First-principles data

According to B2GP-PLYP-D3(BJ)//ωB97X-D3(BJ), the process e⁻ + FeI₂(CO)₃ → FeI₂(CO)₂⁻ + CO (DEA, gas phase) (remark: not checked against measurements; a ground state's spin is unsure; spin-contaminated) has a thermochemical threshold energy at 0 K of -2.40 eV. At the r2SCAN on r2SCAN+rVV10 geometries level, a free-standing (011) film of 5 cation layers cut from polar orthorhombic (Pmn21) HfO2 (indexed on a 3.4 × 5.1 × 3.8 Å cell, with 1 × (F⁻ added on the positive face and O replaced by F on the negative face) per 43 Å² cell) (remark: not checked against measurements) shows an energy of the crystal that it was cut from relative to the bulk monoclinic (P21/c) phase of 125.0 meV per cation. At the HSE06 level, an O vacancy near the interface of amorphous HfO2 on amorphous InGa3Zn2O8 (4.0 Å into the amorphous InGa3Zn2O8 from interface 2, at a site bonded to 1 Ga + 3 In) (remark: one site in one model; the glass itself may hold the carrier; includes a wider rearrangement of the stack; not converged with the cell's size; a lower structure may be missing; this method missed its lab check; includes rebonding) shows a mass-weighted displacement ΔQ between the charge states (+2/0) of 37.6 amu^½ Å. At the r2SCAN+SOC + Boltzmann transport with a constant relaxation time level, La2Ni5C3 in P4/mbm (r2SCAN structure) (remark: the same calculation in r2SCAN missed its lab check on Hall coefficients for a constant mean free path) shows an ordinary weak-field Hall coefficient at 295 K (negative if electron-like) (field along a) of 69.4 ×10⁻¹⁰ m³/C, an ordinary weak-field Hall coefficient at 295 K (negative if electron-like) (field along c) of 102 ×10⁻¹⁰ m³/C and an ordinary weak-field Hall coefficient at 295 K (negative if electron-like) (averaged over directions) of 80.4 ×10⁻¹⁰ m³/C. At the transition-state theory on optB88-vdW//r2SCAN+rVV10 level, the reaction O-[C4H12NSi]* + Hf(NMe2)4 → O-Hf(NMe2)3* + [C4H12NSi]NMe2 (Hf(NMe2)4 = tetrakis(dimethylamido)hafnium) at a full inhibitor layer of bis(dimethylamino)dimethylsilane (bound by SiMe2(NMe2)2 + H* → SiC4H12N* + C2H7N; 2.1 per nm²), less one molecule per cell, on amorphous SiO2 with 4.1 OH per nm² (1.45 nm² cell, gas at 10 Pa) (remark: not checked against measurements; one patch of a glass that a learned potential made; the reference layer relaxed to a lower form; the slab has a lower form; with estimated vibrations) shows a log10 of the net rate per site in s⁻¹, ignoring competing reactions (150 °C) of -12.5, a log10 of the net rate per site in s⁻¹, ignoring competing reactions (250 °C) of -11.1 and a log10 of the net rate per site in s⁻¹, ignoring competing reactions (350 °C) of -10.2. According to HSE06, H interstitial close to the Si(001)/Si₃N₄ interface (1.0 Å into the Si from interface 1, bonded to 1 N at charge +1, bonded to 1 Si at charge -1) (remark: one site in one model; this method missed its lab check) has an effective correlation energy U (charge 0) of -0.65 eV. According to PBEsol ΔSCF on r2SCAN+rVV10 geometries, a surface O atom (bonded to 3 Al, and to Zn of the adsorbate; 0.2 Å below the adsorbate-free surface's top heavy atom) beside intact adsorbed ZnEt2 on pristine α-Al₂O₃(0001) (coverage 0.73 per nm²) (remark: its lab check passed, but had no case like this; at best metastable, as a reacted form is lower) has a core-level O 1s binding energy (from the vacuum level of the adsorbate-free surface, calibrated to one measured line) of 536.04 eV and a core-level O 1s binding-energy shift (relative to the substrate's own line) of 0.58 eV. At the rev-vdW-DF2 level, W on Mo's site in free-standing monolayer 2H-MoSe2 shows a most stable charge with Fermi level in mid gap of 0.00 e.